Calculated properties

r2SCAN+D3(BJ) predicts that rhombohedral BiTlSe$_{3}$ (space group R3m) (on the lattice of BiInSe3) has a lowest optical phonon at the zone centre (negative if imaginary) of 28.77 cm⁻¹.

PBEsol predicts that orthorhombic Re$_{5}$Ga (space group Cmmm) (-3% biaxial strain in the (100) plane) has a lowest optical phonon at the zone centre (negative if imaginary) of 103.4 cm⁻¹.

r²SCAN gives rhombohedral ordered Ga$_{0.5}$In$_{0.5}$S (space group R$\bar{3}$m) a lowest optical phonon at the zone centre (negative if imaginary) of -73.81 cm⁻¹.

EAM (force field) predicts that ZrNi6Al (space group P4/mmm) has a lowest optical phonon at the zone centre (negative if imaginary) of 113.4 cm⁻¹.

MACE-MPA-0 (machine-learned potential) predicts that Pb2HfSe4 (space group I4/mmm) has a lowest optical phonon at the zone centre (negative if imaginary) of -77.96 cm⁻¹.

r²SCAN predicts that BaCo2C2 (space group I4/mmm) has a lowest optical phonon at the zone centre (negative if imaginary) of 88.06 cm⁻¹.

N12 gives tetragonal CsRb$_{2}$KH$_{4}$ (space group P4/mmm) a lowest optical phonon at the zone centre (negative if imaginary) of 34.41 cm⁻¹.

HSE06 gives Ti3MoIr2 (space group Cmmm) (+0.5% biaxial strain in the (001) plane) a lowest optical phonon at the zone centre (negative if imaginary) of 116.5 cm⁻¹.

PBEsol gives hexagonal KGaO$_{2}$ (space group P6$_{3}$/mmc) a lowest optical phonon at the zone centre (negative if imaginary) of 67.40 cm⁻¹, a mean electronic relative permittivity of 3.800, a long-wavelength refractive index (mean over directions) of 1.949 and a birefringence (extraordinary less ordinary index) of -0.111.

r²SCAN gives YSeO3F (space group P21/m) (-0.75% uniaxial strain along [100]) a lowest optical phonon at the zone centre (negative if imaginary) of 49.38 cm⁻¹, a mean electronic relative permittivity of 2.817 and a long-wavelength refractive index (mean over directions) of 1.679.

PBEsol gives trigonal Y$_{3}$AsTe$_{2}$ (space group P$\bar{3}$m1) (+0.75% biaxial strain in the (0001) plane) a lowest optical phonon at the zone centre (negative if imaginary) of 85.23 cm⁻¹.

HSE06 gives tetragonal Hg$_{2}$CuSbS$_{4}$ (space group I$\bar{4}$2m) a lowest optical phonon at the zone centre (negative if imaginary) of 25.64 cm⁻¹.

HSE06 predicts that tetragonal VCu (space group P4/nmm) (at 16 GPa) has a lowest optical phonon at the zone centre (negative if imaginary) of 122.1 cm⁻¹.

PET-OMat-S (machine-learned potential) predicts that rhombohedral MoRu$_{4}$Co (space group R3) (+1.6% biaxial strain in the (0001) plane) has a lowest optical phonon at the zone centre (negative if imaginary) of 140.0 cm⁻¹.

PBEsol gives cubic RbKNaSb (space group F$\bar{4}$3m) a lowest optical phonon at the zone centre (negative if imaginary) of 64.70 cm⁻¹ and a birefringence (extraordinary less ordinary index) of 0.000.

r²SCAN gives cubic Pb$_{6}$HfO$_{8}$ (space group Fm$\bar{3}$m) a lowest optical phonon at the zone centre (negative if imaginary) of -232.8 cm⁻¹.

r²SCAN gives chalcopyrite BeSiN$_{2}$ (at 2.5 GPa) a lowest optical phonon at the zone centre (negative if imaginary) of 457.8 cm⁻¹, a mean lattice thermal conductivity at 300 K of 183.3 W/(m K), a lattice thermal conductivity across the c axis at 300 K of 172.5 W/(m K), a lattice thermal conductivity along the c axis at 300 K of 204.9 W/(m K) and a mean lattice thermal conductivity at 300 K with a single isotope of each element of 192.1 W/(m K).

vdW-DF2 gives chalcopyrite ZnSnAs$_{2}$ (space group I$\bar{4}$2d) (-0.8% uniaxial strain along [001]) a lowest optical phonon at the zone centre (negative if imaginary) of 54.00 cm⁻¹.

PBEsol gives trigonal InAl$_{2}$NAs$_{2}$ (space group P3m1) (-1.5% biaxial strain in the (0001) plane) a lowest optical phonon at the zone centre (negative if imaginary) of 50.39 cm⁻¹.

PBEsol predicts that hexagonal LiO (space group P$\bar{6}$m2) has a lowest optical phonon at the zone centre (negative if imaginary) of 224.1 cm⁻¹.

PBEsol gives chalcopyrite AgGaS2 (space group I-42d) (-4.5% biaxial strain in the (001) plane) a lowest optical phonon at the zone centre (negative if imaginary) of 33.58 cm⁻¹.

MACE-MPA-0 (machine-learned potential) predicts that monoclinic ordered Ta$_{0.5}$Nb$_{0.5}$As$_{2}$ (space group Cm) has a lowest optical phonon at the zone centre (negative if imaginary) of 118.4 cm⁻¹.

PET-OMat-S (machine-learned potential) gives tetragonal Rh$_{3}$Al$_{2}$In (space group P4/mmm) a lowest optical phonon at the zone centre (negative if imaginary) of 83.08 cm⁻¹.

PET-OMAD-S (machine-learned potential) gives rhombohedral Sr$_{3}$CuAg$_{2}$As$_{3}$ (space group R32) (-2% biaxial strain in the (10-10) plane) a lowest optical phonon at the zone centre (negative if imaginary) of 61.02 cm⁻¹.